1. Ni3ZnS4 [P-43m]: WC mean atomic volume 15.7 Å³/atom
2. AlIn2TiO6 [R3], +2% equibiaxial strain in (0001), other strain components zero: r²SCAN average distance from each atom to its closest neighbor 2.009 angstrom, minimum distance from In to its nearest neighbors 2.155 angstrom, longest In–neighbour distance in the first coordination sphere 2.324 angstrom
3. AlSe [P6_3mc], at the lattice parameters of GaSe: RS-DDH calculated Eg^dir 2.924 eV
4. TiTa2SiC4 [P3m1]: DFT-LDA density of states N(E) averaged over approximately EF ± 0.2 eV 0.471 states/eV per atom
5. MnHfC [P-62m]: DFT-LDA (remark: doubtful: it includes the strain energy of another functional's geometry) E_f -0.42 eV per atom
6. MnNb7 [I4/mmm]: PET-OMat-S (machine-learned potential) (remark: without LO-TO splitting) top zone-centre optical mode 233 1/cm
7. Ni2S3 [R-3]: vdW-DF3-opt1 density of states N(E) averaged over approximately EF ± 0.2 eV 0.636 states/eV per atom
8. Ba2Cs2PAs [P4mm]: B1WC mean atomic volume 42.3 Å³/atom
9. omega-phase Ti, +1.2% shear deformation between [11-20] and [1-100]: DFT-LDA calculated band gap 0.00 eV [experimental value: unstrained Ti (P63/mmc): band gap = 0 eV (a metal, no gap)]
10. In2AgAu2Cu [R3m]: GGA-PBEsol density of states N(E) averaged over approximately EF ± 0.2 eV 0.386 states/eV per atom
11. Zn2PbCs2S4 [C2/m]: HSE calculated band gap 2.36 eV
12. Ti3ZrSe6Te2 [P3m1]: r2SCAN+rVV10 mean atomic volume 24.4 Å³/atom
13. In3Ga3P2Sb4 [Cm], (001) biaxial strain, ε = +3%: HSE calculated band gap 0.27 eV
14. Au4AgCuAl2 [R-3m], +4.5% shear strain between [11-20] and [1-100]: MACE-MPA-0 (machine-learned potential) strain energy 2.962 meV per atom, shear stress component 1.286 GPa
15. Mg2LaAu2Ga2 [R-3m]: SCAN+rVV10 mean atomic volume 20.6 Å³/atom
16. GaRhZr [P6_3/mmc]: vdW-DF-C09 density of states N(E) averaged over approximately EF ± 0.2 eV 0.571 states/eV per atom, energy relative to the P-62m phase 54.91 meV per atom
17. Fe8P2Sb5As [Cm]: mBEEF net spin moment 0.58 μ_B/atom
18. Al6GaNAs6 [Cm], +1.2% [100] uniaxial strain: r²SCAN lattice constant a 16.92 angstrom, lattice parameter b 3.876 angstrom, length of lattice vector c 9.498 angstrom, mass per unit volume 3.994 g/cc, average distance from each atom to its closest neighbor 2.302 angstrom, minimum distance from N to its nearest neighbors 1.926 angstrom
19. KMnCl3 [Pm-3m], -3% biaxial strain in the (111) plane, other dimensions held: r²SCAN (remark: doubtful) electron effective mass m* 5.12 m_0
20. Al4Ni2PtTi [R3m]: HSE mean atomic volume 13.7 Å³/atom
21. W2O3I2Br2 [P1]: rev-vdW-DF2 mean atomic volume 24.7 Å³/atom
22. rock salt HgS [Fm-3m]: GGA-PBEsol density of states N(E) averaged over approximately EF ± 0.2 eV 0.472 states/eV per atom, avg. Fermi velocity vF 5.787 10⁵ m/s, energy relative to the R3m phase 120.4 meV per atom
23. CaSiSe3 [Pm-3m]: GGA-PBEsol lowest ω_opt(Γ) (< 0 if imaginary) -101.4 1/cm
24. CrPt12Zn3 [P4/mmm]: LDA (VWN) density of states N(E) averaged over approximately EF ± 0.4 eV 0.849 states/eV per atom, spin polarization ratio near the Fermi energy 16.96 %, maximum spin magnetic moment on a single atom 2.205 Bohr magnetons